sublimation Zn2(C17H32N3)2(Et)2(s) → Zn2(C17H32N3)2(Et)2(g) (C17H32N3 has SMILES CCN(CC)C(=NC1CCCCC1)[N-]C1CCCCC1), molecular crystal, space group P-1 by rev-vdW-DF2 (remark: this method missed its lab check on differences between like compounds; probably too high, as the crystal has no thermal expansion or disorder; a very soft mode may overstate the entropy and pressure) -> S_gas − S_solid at 298 K and 1 bar 320 J/(mol K)
solid Mn(C5H5)(C3H2F2)(CO)2 (C3H2F2 has SMILES C=C=C(F)F), molecular crystal, SG P-1, 2 f.u./primitive cell by rev-vdW-DF2 (remark: this method missed its lab check on differences between like compounds; probably too high, as the crystal has no thermal expansion or disorder) -> S_gas − S_solid at 298 K and 1 bar 208 J/(mol K)